DFT results

Compound & System & Functional & Remark & Intensity-weighted mean harmonic frequency [cm^-1] & Harmonic frequency ω of the deuterated analog (D for H) [cm^-1] \\
\hline
OH-terminated α-cristobalite SiO$_{2}$(101) with 4.9 single Si-OH groups per nm² & band of the Si-O stretch of OH bonded to Si (2 modes per cell) at the reacting site before the step O-Ru(C5H5)* + H2O → O-Ru(OH)* + CpH (earlier: RuCp2 binds at O-H and loses Cp as CpH), 1.6 nm² surface cell & r2SCAN+rVV10 & such values missed their lab check in r2SCAN+rVV10 & 921 & 926 \\